compound	case	method	remark	result
transfer of the cyclic CCHCHCHCH ligand from adsorbed Ir(cyclo[CCHCHCHCH])(CH2CHCHCH2) to the Ir(100) surface, giving Ir(CH2CHCHCH2)* and cyclo[CCHCHCHCH]*	-	harmonic transition-state theory on rev-vdW-DF2	this method missed its lab check on barriers	log10(k_rev/s⁻¹) at 300 °C, per site at unit coverages 10.1
adsorbed SiH2Cl2 → adsorbed SiH2Cl + adsorbed Cl on Co/Si-terminated CoSi(100) bearing 2.6 acac ligands per nm²	1.56 nm² cell, acac: acetylacetonate	harmonic transition-state theory on RPBE//rev-vdW-DF2	the barrier may be too low, as DFT didn't follow the whole path	log10(k_rev/s⁻¹) at 300 °C, per site at unit coverages 0.0; log10 of the reactive sticking coefficient at 300 °C, neglecting site blocking by the layer -19.5
reaction W(C6H6)2* + O* → W(C6H6)* + cyclo[CH(O)CHCHCHCHCH]* on W(110)	-	harmonic transition-state theory on RPBE//rev-vdW-DF2	an adsorbate's ring lies on the surface, and has nearly left its metal; only an estimate, as no saddle converged	log10(k_rev/s⁻¹) at 300 °C, per site at unit coverages -17.1
elementary step NiCl2* → NiCl* + Cl* on δ-phase Ni2Si(100) in the b < a < c axis setting (Ni termination) with H pre-adsorbed at 11.5 per nm²	A = 1.05 nm²	harmonic transition-state theory on RPBE//rev-vdW-DF2	the layer rearranges into a higher form than its reference, and a lower one may exist	log10(k_rev/s⁻¹) at 300 °C, per site at unit coverages 6.7
surface reaction SiH4_ad → SiH3_ad + H_ad on Si-terminated MoSi2(112) (tetragonal phase) in the presence of 6.5 coadsorbed I per nm²	A = 1.24 nm²	harmonic transition-state theory on RPBE//rev-vdW-DF2	the surface itself rearranges; the layer rearranges into a lower form than its reference; the layer has a lower arrangement that the search missed	log10(k_rev/s⁻¹) at 300 °C, per site at unit coverages 5.1
the reaction Al(EtCp)(CH3)* → Al(CH3)* + (EtCp)* on Al-terminated NiAl(100)	-	harmonic transition-state theory on rev-vdW-DF2	this method missed its lab check on barriers	log10(k_rev/s⁻¹) at 300 °C, per site at unit coverages -1.0
HCOOH* → HCOO* + H* on ethylbenzene-precovered Ru(10-15) (1.8 molecules/nm²)	1.69 nm² cell, PhEt: ethylbenzene	harmonic transition-state theory on r2SCAN+rVV10//rev-vdW-DF2	the same calculation in rev-vdW-DF2 missed its lab check on clean surfaces' barriers	log10(k_rev/s⁻¹) at 300 °C, per site at unit coverages -5.8
transfer of one hydrogen atom from SiH4* to the surface, leaving SiH3*, on NiSi(111) (Ni/Si-terminated, 1.7 preadsorbed CH2CHCH2/nm²)	A = 1.16 nm²	harmonic transition-state theory on rev-vdW-DF2	this method missed its lab check on clean surfaces' barriers	log10(k_rev/s⁻¹) at 300 °C, per site at unit coverages 1.0; log10 of the reactive sticking coefficient at 300 °C, neglecting site blocking by the layer -1.4
SiH4* dissociation to SiH3* + H* on I/Mo(321) with 6.3 I atoms/nm²	A = 1.11 nm²	harmonic transition-state theory on RPBE//rev-vdW-DF2	-	log10(k_rev/s⁻¹) at 300 °C, per site at unit coverages 5.4; log10 of the reactive sticking coefficient at 300 °C, neglecting site blocking by the layer -1.2
reaction Cu(CH3N(CH2)CH2CH(CH3)O)(dmap)* → Cu(dmap)* + CH3N(CH2)CH2CH(CH3)O* on Al/Cu-terminated θ-CuAl2(101)	dmap: 1-dimethylamino-2-propoxide	harmonic transition-state theory on RPBE//rev-vdW-DF2	the surface itself rearranges; no saddle was found on the path	log10(k_rev/s⁻¹) at 300 °C, per site at unit coverages 3.2
elementary step *SiCl3I → *SiCl3 + *I on the Si/Ti-terminated (131) facet of TiSi2 (C54 structure, a < b < c)	-	harmonic transition-state theory on r2SCAN+rVV10//rev-vdW-DF2	the same calculation in rev-vdW-DF2 missed its lab check on barriers; it probably has a faster way to split	log10(k_rev/s⁻¹) at 300 °C, per site at unit coverages -0.3; log₁₀ of the surface reaction probability per collision from the gas phase at 300 °C 0.0
the reaction SiCl4* → SiCl3* + Cl* on Ru/Si-terminated CsCl-type RuSi(110) precovered with 14.4 Si per nm²	0.97 nm² cell	harmonic transition-state theory on rev-vdW-DF2	this method missed its lab check on clean surfaces' barriers; the surface itself rearranges; DFT didn't follow the whole path	log10(k_rev/s⁻¹) at 300 °C, per site at unit coverages -1.3
reaction Ti(CH2)(CH3)Cp2* → Ti(CH3)Cp2* + CH2* on Si/Ti-terminated Ti5Si3(0001)	-	harmonic transition-state theory on r2SCAN+rVV10//rev-vdW-DF2	the same calculation in rev-vdW-DF2 missed its lab check on barriers; run without spin, with rev-vdW-DF2's change with spin added; the program warned about an electronic state; an adsorbate's ring lies on the surface, and has nearly left its metal; the barrier may be far too high, as the path may not begin at the reactant's lowest pose	log10(k_rev/s⁻¹) at 300 °C, per site at unit coverages -14.6
Co(tmeda)Cl2* + SiCl3* → Co(tmeda)Cl* + SiCl4* on Co/Si-terminated CoSi2(110)	tmeda: tetramethylethylenediamine	harmonic transition-state theory on optB88-vdW//rev-vdW-DF2	the same calculation in rev-vdW-DF2 missed its lab check on barriers; only an estimate, as no saddle converged; further bonds break past the saddle	log10(k_rev/s⁻¹) at 300 °C, per site at unit coverages 13.1
reaction SiH3Cl* → SiH2Cl* + H* on Si-terminated MnP-type RhSi(011) (axes b < a < c) precovered with 4.4 CH2CHCH2 per nm²	A = 1.58 nm²	harmonic transition-state theory on optB88-vdW//rev-vdW-DF2	the same calculation in rev-vdW-DF2 missed its lab check on clean surfaces' barriers; the layer rearranges into a higher form than its reference, and a lower one may exist; DFT didn't follow the whole path	log10(k_rev/s⁻¹) at 300 °C, per site at unit coverages 1.2; log10 of the reactive sticking coefficient at 300 °C, neglecting site blocking by the layer -7.7
reaction HfCp2NCl* → HfCp2N* + Cl* on Hf/N-terminated HfN(100)	-	harmonic transition-state theory on rev-vdW-DF2	this method missed its lab check on barriers; an adsorbate's ring lies on the surface, and has nearly left its metal	log10(k_rev/s⁻¹) at 300 °C, per site at unit coverages 0.4
reaction Rh(EtCp)(chd)* + O* → Rh(cyclo[CH2CHCHCHCHCH])(EtCp)* + OH* on Rh(100)	chd: 1,3-cyclohexadiene	harmonic transition-state theory on rev-vdW-DF2	this method missed its lab check on barriers; an adsorbate's ring lies on the surface, and has nearly left its metal	log10(k_rev/s⁻¹) at 300 °C, per site at unit coverages -29.2
H2(ads) → 2 H(ads) on Al-terminated RuAl(100), I precoverage 5.6 nm⁻²	A = 1.07 nm²	harmonic transition-state theory on r2SCAN+rVV10//rev-vdW-DF2	the same calculation in rev-vdW-DF2 missed its lab check on clean surfaces' barriers	log10(k_rev/s⁻¹) at 300 °C, per site at unit coverages 0.4; log10 of the reactive sticking coefficient at 300 °C, neglecting site blocking by the layer -9.2
reaction Pt(MeCp)(CH3)3* → Pt(cyclo[C(CH2)CHCHCHCH])(CH3)3* + H* on Pt(111)	-	harmonic transition-state theory on r2SCAN+rVV10//rev-vdW-DF2	the same calculation in rev-vdW-DF2 missed its lab check on barriers; an adsorbate's ring lies on the surface, and has nearly left its metal	log10(k_rev/s⁻¹) at 300 °C, per site at unit coverages -6.4
H2* dissociation to 2 H* on tetragonal-phase WSi2(112) (Si-terminated, 8.0 Cl/nm² precoverage)	A = 1.24 nm²	harmonic transition-state theory on optB88-vdW//rev-vdW-DF2	the same calculation in rev-vdW-DF2 missed its lab check on clean surfaces' barriers; the surface itself rearranges; the layer rearranges into a lower form than its reference; the layer has a lower arrangement that the search missed; may include a further rebuilding of the surface; the products may have a lower form, or attract; the saddle is mainly another motion than the bond's breaking	log10(k_rev/s⁻¹) at 300 °C, per site at unit coverages 10.5
the reaction CH3CH2CH3* → CH3CHCH3* + H* on Al-terminated Ni2Al3(10-11)	-	harmonic transition-state theory on RPBE//rev-vdW-DF2	-	log10(k_rev/s⁻¹) at 300 °C, per site at unit coverages 1.0; log₁₀ of the surface reaction probability per collision from the gas phase at 300 °C -14.0